| Compound | Symmetry | Case | Theory | Remark | Result |
|---|---|---|---|---|---|
| Fe5 Ga2 Si1 | P4/mmm, #123 | - | r2SCAN | - | largest atomic moment 2.70 μB; magnetisation 0.00 T; size of the spin polarisation at Fermi level 0.00 %; lead of parallel spins over the best other order -11 meV per magnetic atom |
| MgCd3Se4 | Pmn21 | (010) surface | r²SCAN+rVV10 | - | surface energy 0.45 J/m² |
| Ba1 K1 | R-3m, #166 | - | r2SCAN | - | largest atomic moment 0.06 μB; magnetisation 0.00 T; size of the spin polarisation at Fermi level 0.00 %; lead of parallel spins over the best other order -13 meV per magnetic atom |
| Hg3CdTe4 | P-43m | interstitial H | r²SCAN+rVV10 | - | binding energy of one added H atom -1.48 eV; volume that one added H atom takes up 26.4 Å³; change of the cell's net moment with one H atom added 0.00 μB |
| In5 Pt1 Y1 | P4/mmm, #123 | neutral missing Y atom, yttrium-rich environment | r2SCAN | - | formation energy 1.75 eV |
| Ag8 Cr1 Cu8 Ge7 Hg8 S32 | I-4, #82 | - | r2SCAN | - | bulk modulus 69 GPa |
| Pb15 Sn1 Te16 | Im-3m, #229 | (210) surface | r2SCAN | - | surface energy 0.27 J/m² |
| Ag3 Bi1 Te3 | R-3, #148 | - | HSE06 | - | complexity factor of the holes in HSE06 6.7; hole mass in HSE06, in the lightest direction 0.52 mₑ; hole mass in HSE06, in the heaviest direction 0.80 mₑ; least vertical distance from the holes' band to the next, near its edge, in HSE06 0.08 eV; assured complexity factor of the holes in HSE06 1.3; assured density-of-states mass of the holes in HSE06 0.48 mₑ |
| Sc2GeTe4 | C2/m | (100) surface | r²SCAN+rVV10 | - | surface energy 0.29 J/m² |
| Co6Al5Ge | Cmmm | - | r2SCAN | - | shear modulus 121 GPa; Young's modulus 298 GPa |
| NiVO4 | C2/m | - | HSE06 | - | theoretical least direct gap 1.63 eV |
| Ga3 Ge1 K1 | I4mm, #107 | (112) surface | r²SCAN+rVV10 | - | surface energy 0.71 J/m² |
| Co1 Ni2 Ti1 | Amm2, #38 | - | the RPA on formation and cohesion (on r²SCAN's orbitals) | from hcp Ti and ferromagnetic hcp Co | formation energy by the RPA -0.32 eV per atom |
| As1 Nb1 O24 P6 Sn2 | R3, #146 | - | G0W0 with spin-orbit coupling | - | theoretical band gap 6.11 eV |
| Ca2Bi2Se5 | P-3m1 | - | r²SCAN+rVV10 | - | theoretical least direct gap 1.20 eV |
| MnFeB | C2/m | (20-1) surface | r2SCAN | - | surface energy 2.44 J/m² |
| C4 Ga1 V8 | C2/m, #12 | neutral missing Ga atom, gallium-rich environment | r2SCAN | - | formation energy 3.70 eV |
| Ba1 La1 Pd2 Sb2 | P-3m1, #164 | - | r2SCAN | - | theoretical band gap 0.00 eV |
| H1 Ni2 O6 Te1 | P1, #1 | - | r2SCAN | - | largest atomic moment 1.65 μB; magnetisation 0.00 T; lead of parallel spins over the best other order -4 meV per magnetic atom |
| L12 VPt3 | - | - | r2SCAN | - | density 17.83 g/cm³; energy above competing phases -22 meV/atom; cohesive energy 5.95 eV/atom; states at Fermi level 0.95 per eV per atom |
| C1 Hf5 N4 | R-3m, #166 | isolated Zn solute atom | r2SCAN | - | heat of solution of Zn on Hf's site 1.05 eV; heat of solution of Zn on Hf's site at saturation 1.05 eV; change of volume by one atom of Zn on Hf's site -1.9 Å³ |
| B3 Ba3 Br1 O9 Pb2 | C222_1, #20 | (110) surface | r2SCAN | - | surface energy 0.56 J/m² |
| BaMg6Ge2 | P4/mmm | interstitial C | r2SCAN | - | binding energy of one added C atom -1.10 eV; volume that one added C atom takes up 4.5 Å³; change of the cell's net moment with one C atom added 0.00 μB |
| Bi24TaAs7S48 | P1 | - | r²SCAN+rVV10 | - | formation energy -0.37 eV per atom |
| Li6 Mn2 O7 | P-1, #2 | - | r²SCAN+U | - | density 3.39 g/cm³; energy above competing phases 31 meV/atom |
| Mg2 Te3 Zn1 | Cc, #9 | - | r2SCAN | - | net magnetic moment 0.00 μB per atom |
| Bi3 In1 O6 | Cmc2_1, #36 | (130) surface | r²SCAN+rVV10 | about 0.8 eV more on a face of like energy | semilocal electron affinity 3.04 eV; semilocal ionisation energy 5.51 eV |
| As1 In1 Si1 | Imm2, #44 | interstitial Cl atom | r²SCAN+rVV10, against HSE06's band edges | - | defect's donor level, below the conduction-band bottom 0.23 eV; defect's acceptor level, above the valence-band top 0.94 eV; defect's deepest level, from the nearer band edge 0.23 eV |
| Co1 Pb27 Sn8 Te36 | Pm, #6 | - | r²SCAN+rVV10 | - | formation energy -0.41 eV per atom |
| In1 Pt1 | C2/m, #12 | interstitial H atom | r2SCAN | - | binding energy of one added H atom -0.50 eV; volume that one added H atom takes up 2.7 Å³; change of the cell's net moment with one H atom added 0.00 μB |
| As1 Sc2 Se1 | R-3m, #166 | - | PBEsol | - | net magnetic moment 0.00 μB per atom |
| Cu6 Dy3 Sn5 | Immm, #71 | - | r²SCAN+rVV10 | 4f moments left out | net magnetic moment 0.00 μB per atom |